We ran r2SCAN+rVV10 on Hf0.5Zr0.5O2:Li (Pca2₁, 6.25% cation-site substitution, 4.69% of O sites vacant for charge balance) (stress-free, one quasi-random Hf15Zr15Li2O61 cell, single domain, axis 1 the long one and 3 along the polarization as counted from fluorite) (remark: not checked against measurements; the polar phase is strongly distorted; functionals disagree widely) and found that its piezoelectric constant d33 is 1.4 pm/V and its piezoelectric constant d33,f of a clamped film (along c) is 2.08 pm/V. We ran r2SCAN+rVV10 on wurtzite-phase AlN in which 25% of the cations are replaced by magnesium and 25% by hafnium, with the substituents filling entire cation columns along the polar axis (stress-free, Al24Mg12Hf12N48 cell, single domain) (remark: this method missed its lab check) and found that its piezoelectric constant d33 is 26.2 pm/V, its piezoelectric constant d31 is -9.2 pm/V, its piezoelectric constant d15 is -1.9 pm/V and its piezoelectric constant d33,f of a clamped film (along c) is 15.03 pm/V. We ran LDA on Y,Mo-codoped polar orthorhombic HfO2 (Pca2₁) with 12.5% Y and 6.25% Mo on the cation sites (stress-free, one quasi-random Hf26Y4Mo2O64 cell, single domain, axis 1 the long one and 3 along the polarization as counted from fluorite) (remark: not checked against measurements) and found that its piezoelectric constant d33 is -3.1 pm/V, its piezoelectric constant d31 is -2.9 pm/V, its piezoelectric constant d32 is -2.0 pm/V, its piezoelectric constant d15 is -2.6 pm/V, its piezoelectric constant d24 is 8.5 pm/V and its piezoelectric constant d33,f of a clamped film (along c) is -4.73 pm/V. We ran HSE06 on polar orthorhombic (Pca21) Hf0.5Zr0.5O2 with Y on 12.5% of the cation sites and Mo on 6.25% of the cation sites (stress-free, one quasi-random Hf13Zr13Y4Mo2O64 cell, single domain, axis 1 the long one and 3 along the polarization as counted from fluorite) (remark: not checked against measurements) and found that its piezoelectric constant d33 is -3.0 pm/V, its piezoelectric constant d31 is -10.9 pm/V, its piezoelectric constant d32 is -1.5 pm/V, its piezoelectric constant d15 is -7.8 pm/V, its piezoelectric constant d24 is 5.8 pm/V and its piezoelectric constant d33,f of a clamped film (along c) is -5.31 pm/V.